First-principles data

| formula | case | functional | remark | energy relative to AbBcA BaAcB stacking [meV per unit cell] | interlayer distance between facing atomic planes [angstrom] |
|---|---|---|---|---|---|
| bilayer of α-In2Se3-type Ga2S3 (fourfold side down) midway between AbBcA BaAcB and AbBcA CbBaC stacking | sites labeled bottom to top, uppercase for anions and lowercase for cations | rev-vdW-DF2 | not checked against measurements; sensitive to the choice of valence shells | 15.57 | 3.219 |